Crystal, Symmetry, System, Functional, Average volume per atom [Å³ per atom]
Nb1 O6 Sr2 Ti1, P4/mmm, -1% uniaxial strain along [001], DFT-PBEsol, 12.5